La4Y3AlO12 [P-1], (100) in-plane biaxial strain of -2.4% by PET-OMAD-S (machine-learned potential) → E(ε) − E(0) 10.69 meV atom⁻¹, mean in-plane normal stress in the tension-positive convention -5.246 GPa
Ta4V6GeSi [P-3m1], +2% (0001) biaxial strain, out-of-plane dimension fixed by PET-OMAD-S (machine-learned potential) → E(ε) − E(0) 13.89 meV atom⁻¹, mean in-plane normal stress in the tension-positive convention 7.327 GPa
Al2B6N5P3 [P3m1], under uniaxial strain of -2% in the [1-100] direction by SevenNet-0 (machine-learned potential) → E(ε) − E(0) 1.842 meV atom⁻¹, tension-positive uniaxial stress -3.655 GPa
Pb5ZnSe6 [C2/m], under uniaxial strain of +2% in the [001] direction by DFT (PBEsol) → E(ε) − E(0) 1.686 meV atom⁻¹, tension-positive uniaxial stress 1.049 GPa
RuZn7 [Fm-3m], under uniaxial strain of +1% in the [001] direction by PET-MAD-S 1.6 (machine-learned potential) → E(ε) − E(0) 0.382 meV atom⁻¹, tension-positive uniaxial stress 0.824 GPa
SrIr2B2 [Fddd], +4.5% (001) biaxial strain, out-of-plane dimension fixed by r2SCAN meta-GGA (remark: doubtful) → E(ε) − E(0) 69.42 meV atom⁻¹
CaPdBN [P4/nmm], +3% biaxial strain in the (110) plane by DFT (PBEsol) (remark: doubtful) → E(ε) − E(0) 20.95 meV atom⁻¹
TaMoAsP [Imm2], +0.75% uniaxial strain along [100] by PET-OMat-S (machine-learned potential) → E(ε) − E(0) 0.510 meV atom⁻¹, tension-positive uniaxial stress 1.291 GPa
GeSi5 [C222], (001) in-plane biaxial strain of -1.5% by DFT (PBEsol) → E(ε) − E(0) 4.875 meV atom⁻¹, mean in-plane normal stress in the tension-positive convention -2.562 GPa
Ge6Se5Te [C2/m], under uniaxial strain of -3% in the [100] direction by r2SCAN meta-GGA → E(ε) − E(0) 4.643 meV atom⁻¹, tension-positive uniaxial stress -1.983 GPa
MgZnS2 [P-4m2], +1.5% biaxial strain in the (001) plane by vdW-DF3-opt2 → E(ε) − E(0) 1.968 meV atom⁻¹, mean in-plane normal stress in the tension-positive convention 0.996 GPa
Hf3ZrO8 [P-4m2], -3% (001) biaxial strain, out-of-plane dimension fixed by SevenNet-l3i5 (machine-learned potential) → E(ε) − E(0) 36.99 meV atom⁻¹, mean in-plane normal stress in the tension-positive convention -17.83 GPa
In2Ga5PSb6 [R3m], under uniaxial strain of +1.2% in the [0001] direction by N12 → E(ε) − E(0) 1.105 meV atom⁻¹, tension-positive uniaxial stress 1.094 GPa
Rb2TeSeS4 [P1], under uniaxial strain of -2.4% in the [001] direction by r2SCAN meta-GGA → E(ε) − E(0) 0.881 meV atom⁻¹, tension-positive uniaxial stress -0.381 GPa
TiFe2Al [P4/mmm], (100) in-plane biaxial strain of -2.25% by PET-OMat-S (machine-learned potential) → E(ε) − E(0) 12.67 meV atom⁻¹, mean in-plane normal stress in the tension-positive convention -7.512 GPa
cotunnite HfO2 [Pnma], -1.5% biaxial strain in the (001) plane by SevenNet-0 (machine-learned potential) → E(ε) − E(0) 5.229 meV atom⁻¹, mean in-plane normal stress in the tension-positive convention -5.631 GPa
N-Nb2O5, -3.6% (001) biaxial strain, out-of-plane dimension fixed by r2SCAN+D3(BJ)-ATM → E(ε) − E(0) 44.43 meV atom⁻¹, mean in-plane normal stress in the tension-positive convention -14.07 GPa
Pt2Mo-type VNi2, (001) in-plane biaxial strain of +3.6% by r2SCAN meta-GGA (remark: doubtful) → E(ε) − E(0) 36.97 meV atom⁻¹
BiSbTe3, nanosheet, uniaxial strain εxx = +2%, x ∥ shortest lattice vector by PET-OMat-S (machine-learned potential) → E(ε) − E(0) 1.849 meV atom⁻¹, in-plane uniaxial stress (+ tensile, − compressive) 0.870 N/m
ScAl2Ga2N5 [I-4m2], (001) in-plane biaxial strain of +0.5% by DFT (PBEsol) → E(ε) − E(0) 0.383 meV atom⁻¹, mean in-plane normal stress in the tension-positive convention 1.136 GPa
Sn2Ge3Se5 [Immm], -1.5% biaxial strain in the (001) plane by DFT (PBEsol) → E(ε) − E(0) 4.446 meV atom⁻¹, mean in-plane normal stress in the tension-positive convention -1.989 GPa
Ca2TiSnPN3 [Pm], +2.4% biaxial strain in the (001) plane by PET-OMAD-S (machine-learned potential) → E(ε) − E(0) 9.588 meV atom⁻¹, mean in-plane normal stress in the tension-positive convention 4.348 GPa
Sc2CF2 [R-3m], +0.75% [11-20]/[0001] shear strain by SevenNet-0+D3(BJ) (machine-learned potential) → E(ε) − E(0) 0.117 meV atom⁻¹, shear stress τ 0.384 GPa
YNbSe4 [C2/c], (100) in-plane biaxial strain of +2.25% by r2SCAN meta-GGA → E(ε) − E(0) 8.376 meV atom⁻¹, mean in-plane normal stress in the tension-positive convention 2.389 GPa